First-principles data

Formula; Theory; Remark; Standard deviation across sites of the minimum activation energy for a single vacancy jump, in the +2 charge state [eV]
oxygen vacancy, low-density amorphous InGaZnO₄, 4.75 g/cc; HISS; "a learned potential made the glass; not checked against measurements"; 0.39